Computed values

wurtzite GaN (space group P63mc), Ca on Ga's site next to interstitial H, charge 0, Cs symmetry by PBEsol at r2SCAN's lattice => H–N bond length at the defect 1.035 Å, d(H···N) from the defect H to the closest acceptor it faces 2.157 Å
c-BN, Hᵢ-V_{B}, C3v-symmetric defect, net charge 0 by PBEsol at r2SCAN's lattice => H–N bond length at the defect 1.041 Å, d(H···N) from the defect H to the closest acceptor it faces 1.996 Å
w-AlN, Nᵢ-Hᵢ, charge state 0, C1 symmetry by PBEsol at r2SCAN's lattice => H–N bond length at the defect 1.042 Å, d(H···N) from the defect H to the closest acceptor it faces 2.109 Å
beta-Si₃N₄ (space group P6₃/m, #176), Hᵢ-V_{Si}, charge state -3, Cs symmetry by RPBE at r2SCAN's lattice => H–N bond length at the defect 1.033 Å, d(H···N) from the defect H to the closest acceptor it faces 2.145 Å